Computed values

Mn3Pb (P4mm) | HSE | volume: 19.7 Å³ per atom
In2CuO4 (I4/mmm) | optB86b-vdW | volume: 11.7 Å³ per atom
AgScSe2 (I-42d) | GGA-PBEsol | formation energy per atom: -0.93 eV per atom
In3GaSbAs3 (R3m) | DFT-LDA | formation energy per atom: -0.19 eV per atom
FrBe2BO3F2 (R32) | r2SCAN+D3(BJ) | theoretical smallest valence-to-conduction band gap at the same k-point: 6.287 eV
La4Cd3Ga (R-3m) | GGA-PBEsol | C33: 96.59 GPa | C44: 15.56 GPa | ν_H: 0.340 | isotropic aggregate V_P: 3.264 km/s | transverse acoustic velocity v_T in polycrystalline form: 1.608 km/s | Debye temperature from elastic constants: 177.1 K
Cd2Sn2ZnSe5 (R3m) | r²SCAN | electron effective mass: 0.55 m₀
ordered Ga0.5In0.5As0.5P0.25Sb0.25 (P2) | r2SCAN+SOC | volume: 26.4 Å³ per atom